Simulation summary

formula; symmetry; functional; remark; energy of mixing from BiSO3F and SbSO3F in the P21/m structure [meV/atom]
BiSbS2O6F2; Pm, #6; r²SCAN; doubtful: the cell and its end members may not have kept one structure; 5.449